In the lab, unstrained CoO (rock salt, Fm-3m) shows an ordered moment of 3.8 μB (for Co). We ran PBEsol on CoO (space group R3m) (-3% biaxial strain in the (0001) plane) (remark: doubtful: the cells may differ in a second way, such as a distortion that only some of them made, so their differences needn't come from the stated change) and found that its max. atomic spin moment ms is 1.970 Bohr magnetons. When BaLuMn2O6 (space group Cmmm) is calculated with PBE+U, the max. atomic spin moment ms is 3.640 Bohr magnetons.